HSE03 predicts that the (001) surface plane of YIrGa (space group Pnma, #62) (t_film = 15.4 Å) (remark: doubtful: it includes the strain energy of another functional's geometry) has an E_surf of 1.5 J/m^2. LDA predicts that the (110) surface plane of IrCoGe2 (space group Fm-3m, #225) (t_film = 4.2 Å) (remark: doubtful: it includes the strain energy of another functional's geometry) has an E_surf of 1.3 J/m^2.